First-principles data

isolated Ca atom on free-standing monolayer 1H-MoS$_2$ with one Re-for-Mo substitution; rev-vdW-DF2 on r2SCAN+rVV10 geometries (remark: not checked against measurements); through-plane migration barrier across the sheet from the landing site 5.65 eV